DFT results

ordered Mg₀.₅Zn₀.₅O (space group Pna2₁); DFT-LDA; atomic volume 11.6 A^3/atom
C₁₆Cl₈N₂ (space group P1̄); HSE06+D3(BJ); atomic volume 16.1 A^3/atom
UCuSb2 (space group P4/nmm); r2SCAN meta-GGA; atomic volume 23.1 A^3/atom
ordered CdS₀.₅Se₀.₅ (space group Fddd); SevenNet-0 (machine-learned potential); atomic volume 22.3 A^3/atom
SnTiSe2Te2 (space group P3m1), at 1.5 GPa; rev-vdW-DF2; atomic volume 25.8 A^3/atom
Cr₄Mo₂V₃ (space group P3̄m1); r2SCAN meta-GGA; atomic volume 12.9 A^3/atom
PdRbCsSi₂ (space group P3m1); DFT (PBEsol); atomic volume 41.7 A^3/atom
Ga₅CoLu (space group P4/mmm), -1.6% uniaxial strain along [110]; MACE-MPA-0 (machine-learned potential); atomic volume 16.8 A^3/atom
ordered W₀.₅Mo₂.₅Al (space group P4̄m2); EAM (force field); atomic volume 16.5 A^3/atom
BiEu₂Sb₂ (space group Immm), at 0.5 GPa; MACE-MPA-0 (machine-learned potential); atomic volume 31.7 A^3/atom
Nb₅B₆ (space group Cmmm), +0.5% uniaxial strain along [010]; r2SCAN meta-GGA; atomic volume 10.8 A^3/atom
PbTm₃Ge (space group Pm3̄m); r2SCAN meta-GGA; atomic volume 31.5 A^3/atom